{"compound": "Zr8Au4Zn3Hg", "space_group": "Immm", "method": "MACE-MPA-0 (machine-learned potential)", "formation energy [eV/atom]": -0.36}
{"compound": "Sn2Pb9Si5", "space_group": "R3m", "method": "DFT-PBEsol", "formation energy [eV/atom]": 0.32}